Simulation summary

crystal & symmetry & case & theory & remark & surface energy per unit area [J m-2] \\
\hline
PbCdSTe & R3m & (11-20) surface, 4.3 Å film & PBEsol & doubtful: it includes the strain energy of another functional's geometry & 0.2 \\